- Si, O-Pt pair (O_i–Pt_Si), charge +1, spin 1/2, about Cs symmetry, nucleus: Si with 4 Si at 2.35 to 2.37 Å, 5.89 Å from the atom with the most spin, mean of 2 alike: PBEsol on HSE06 geometries (remark: probably depends on the cell's size) net spin on the atom (in its Voronoi cell) 0.011 electrons
- 4H-SiC, N-B pair (NC–BC), 4H polytype, charge +1, spin 1/2, on the hexagonal site of C and the quasi-cubic site of C, about C1 symmetry, nucleus: Si with 3 C at 1.87 to 1.91 Å and 1 B at 1.98 Å, 1.98 Å from the atom with the most spin: HSE06 net spin on the atom (in its Voronoi cell) 0.053 electrons, net s spin on the atom (in its PAW sphere) 0.001 electrons, net p spin on the atom (in its PAW sphere) 0.029 electrons, net d spin on the atom (in its PAW sphere) 0.011 electrons